Simulation summary

With r2SCAN, we obtain for Na3Hg2RhO6 (C2/m) a magnitude of the Rh spin magnetic moment with spin-orbit coupling of 0.83 Bohr magnetons.

With r2SCAN+rVV10, we obtain for Rb2CdGeCl6 (Fm-3m) a 4p orbital population per Ge atom (occupied states) of 1.5, a 3p orbital population per Cl atom (occupied states) of 5.6 and a mean energy of the filled chlorine 3p states measured from the valence band edge of -2.78 eV.